## CdHg3H4Br4 (P1)
GGA-PBEsol results
remark: doubtful: the cell and its end members may not have kept one structure
energy of mixing ΔE<sub>mix</sub> (reference states: HgHBr and CdHBr, both in space group P1): -15.58 meV atom⁻¹